Calculated properties

## tetragonal sodium tetraselenophosphate(100) (P-421c, #114), t_film = 14.7 Å
PBE results
ionisation energy: 5.39 eV